When a (112̄0)-oriented KZnP surface (P6̄m2) (slab thickness = 10.1 Å) is calculated with HSE06 hybrid DFT, the calculated band gap is 1.70 eV.

When a 2D slab of In₂Ga₄Te₃S₃ is calculated with HSEsol, the calculated widest gap near the Fermi level is 2.089 eV and the calculated gap between filled and empty levels is 2.089 eV.

When TiVO₄ (C2/m) is calculated with r2SCAN meta-GGA (remark: doubtful), the hole mass (harmonic mean over directions) is 4.117 m_e.

When a (010)-oriented Al₂BAs₃ surface (Imm2) (slab thickness = 5.7 Å) is calculated with DFT-LDA (remark: doubtful: it includes the strain energy of another functional's geometry), the surface energy is 1.23 J/m2.

We ran PET-OMat-S (machine-learned potential) on Ru₇Rh₂Ni (P3m1) and found that its bulk modulus is 271 GPa.

We ran DFT (PBEsol) on TbTiSi (P4/nmm) and found that its energy of formation is -0.67 eV/atom.

We ran HSE06 hybrid DFT on a (100)-oriented Al₂BP₃ surface (Imm2) (slab thickness = 5.4 Å) and found that its mean distance to the nearest neighbour is 2.094 Å, its distance between the film's outermost nuclei is 4.035 Å and its shortest distance between two atoms is 1.921 Å.

We ran HSE06 hybrid DFT on the Al_Cd defect in CdInSbSe (R3m) (substituted fraction x = 1/7) and found that its calculated gap between filled and empty levels is 0.000 eV.

We ran PET-OMat-S (machine-learned potential) on a (112̄0)-oriented AgZnGa surface (P3m1) (slab thickness = 5.8 Å) and found that its surface energy is 0.62 J/m2.

When the (001) surface of SbAlTe3 (P-1) (21.5 Å film) is calculated with N12-SX (remark: doubtful: it includes the strain energy of another functional's geometry), the surface energy is -0.02 J/m2.

We ran HSE06+D3 on HgPF6Br (P1) and found that its calculated band gap is 3.25 eV.

When a (100)-oriented CdHg₂S₃ surface (Cmc2₁) (slab thickness = 18.6 Å) is calculated with rSCAN, the ionization energy is 5.39 eV.

We ran r2SCAN+SOC on a neutral Zn vacancy in BaZnGa (P63/mmc) (24-atom cell) and found that its density of states within about 0.4 eV of the Fermi level is 0.758 states/eV per atom.

When MgScCuZn (F4̄3m) is calculated with DFT (PBEsol), the volume is 16.3 Å³/atom.

When Pt₂Co₃Ni₂Al₇ (P2/m) is calculated with HSE12, the density of states within about 0.4 eV of the Fermi level is 0.156 states/eV per atom, the spin polarisation near the Fermi level is 16.56 % and the largest spin moment on one atom is 1.581 μB.

When the Cd_Ag defect in PtAgBi₆ (R3̄) (substituted fraction x = 1/4) is calculated with r2SCAN+SOC (remark: doubtful), the density of states within about 0.4 eV of the Fermi level is 0.518 states/eV per atom.